Computed values

Compound	Symmetry	System	Functional	Result
trigonal Pd6GeSi2	#157	neutral Pd-site vacancy (11-fold site), simulation box of 27 atoms	r2SCAN	DOS within ~0.4 eV of EF 0.220 states/eV per atom
lautite (CuAsS)	-	neutral S-site vacancy, simulation box of 24 atoms	PBEsol	DOS within ~0.4 eV of EF 0.111 states/eV per atom
hexagonal BaFe2Al9	#191	Ga at the Fe position, 1 of 4 replaced	r2SCAN	DOS within ~0.4 eV of EF 0.253 states/eV per atom
cubic Si4GeC3	#215	P at the Ge position, 1 of 4 replaced	r²SCAN+rVV10	DOS within ~0.4 eV of EF 0.041 states/eV per atom
orthorhombic Mg6GaSb	#25	Sn at the Sb position, 1 of 4 replaced	PBEsol	DOS within ~0.4 eV of EF 0.441 states/eV per atom
NbNi3	Pmmn	Mo substituting for Nb, 1 in 8	PBEsol	DOS within ~0.4 eV of EF 0.685 states/eV per atom
trigonal GaAlNAs	#156	C at the N position, 1 of 9 replaced	PBE+D3	DOS within ~0.4 eV of EF 0.112 states/eV per atom
cubic Li2AuCd	#225	-	WC	DOS within ~0.4 eV of EF 0.291 states/eV per atom
rhombohedral AuGaAl	#166	-	PBE	DOS within ~0.4 eV of EF 0.278 states/eV per atom
WC-type NbN	-	neutral Nb-site vacancy, (0001)-oriented, in-plane biaxial strain of -0.8%, supercell size 36 atoms	PBE	DOS within ~0.4 eV of EF 0.214 states/eV per atom
orthorhombic VTiSi2	#47	neutral Ti-site vacancy, simulation box of 32 atoms	r2SCAN	DOS within ~0.4 eV of EF 0.629 states/eV per atom
orthorhombic Ag3Cu3Sn2	#25	-	PBEsol	DOS within ~0.4 eV of EF 0.265 states/eV per atom
SnSiGe2	Pmn21	-	PBE	DOS within ~0.4 eV of EF 0.049 states/eV per atom
orthorhombic PtNi3Ge2Si2	#38	Sb at the Ge position (6-fold site), dopant: Sb, 12.5%	r2SCAN	DOS within ~0.4 eV of EF 0.314 states/eV per atom
tetragonal CrNbO4	#119	-	PBE	DOS within ~0.4 eV of EF 0.114 states/eV per atom; spin polarization ratio near the Fermi energy 64.84 %; maximum atom-resolved spin moment 2.759 μB
tetragonal FePtNi6	#123	-	PBE	DOS within ~0.4 eV of EF 1.217 states/eV per atom; spin polarization ratio near the Fermi energy -52.85 %; maximum atom-resolved spin moment 2.875 μB